DFT results

a-InGaZnO (In:Ga:Zn = 1:3:6), O atom (bonded to 1 In, 1 Ga and 2 Zn; 2.81 Å from the defect) at an O vacancy (charge +2; the missing O was bonded to 1 In and 3 Zn; nearest metals Zn at 2.2 Å, In at 2.4 Å, Zn at 2.8 Å, Ga at 3.0 Å and Zn at 3.0 Å) | HSE06 on r2SCAN geometries (remark: such values missed their lab check; a learned potential made the glass) | C_Q (e²qQ/h) of ¹⁷O: -3.12 MHz